Compound & Theory & Remark & ε(0) \\
\hline
amorphous 87.6SiO₂-12.4La₂O₃ (mol%) & r²SCAN & a learned potential made the glass & 7.790 \\